Calculated properties

We ran RPBE//rev-vdW-DF2 on the reaction RuF* → Ru* + F* on Ru/Si-terminated CsCl-type RuSi(110) precovered with 4.1 F per nm² (A = 0.97 nm²) (remark: this method puts whole depositions too far uphill; the surface itself rearranges) and found that its reaction energy (each species adsorbed separately) is 0.28 eV.

When Be/Hf co-substituted wurtzite GaN with cation-site fractions of 16.7% Be and 16.7% Hf (zero stress, one Ga32Be8Hf8N48 special quasirandom structure (SQS)) is calculated with r2SCAN (remark: the same calculation in r2SCAN+rVV10 missed its lab check), the optical permittivity perpendicular to c is 5.70 and the optical permittivity along c is 5.89.

We ran harmonic transition-state theory on RPBE//rev-vdW-DF2 on the elementary step RhCl3* → RhCl2* + Cl* on RhAl(110) (Al/Rh termination, Rh precoverage 15.8 nm⁻²) (A = 1.01 nm²) (remark: the surface itself rearranges; may be too fast, as any rise to the separated fragments isn't counted) and found that its log10 of the reaction probability per collision from the gas (300 °C) is 0.0.

When the Be(Ga)–Be(i) pair in GaN (charge +1, Cs symmetry, atom: the defect's Be with the shorter distance to its nearest N, with 3 N and 1 Be as neighbours) is calculated with r2SCAN, the on-site force constant (stiffest axis, with all other atoms held) is 27.3 eV/Å², the on-site force constant (middle axis, with all other atoms held) is 8.12 eV/Å² and the on-site force constant (softest axis, with all other atoms held) is 5.76 eV/Å².